At the QSGW level, RhAsSe (P213) shows a calculated VBM–CBM gap of 1.46 eV. At the HSE06 level, orthorhombic Mg4InPTe4 (Imm2, No. 44) shows a calculated VBM–CBM gap of 2.26 eV. According to HSE06, monoclinic Cs6Ag3Ta2SbTe12 (C2/c, No. 15) has a calculated VBM–CBM gap of 1.41 eV. At the r2SCAN level, tetragonal LiAlSnSiN4 (I-4, No. 82) shows a calculated VBM–CBM gap of 2.50 eV.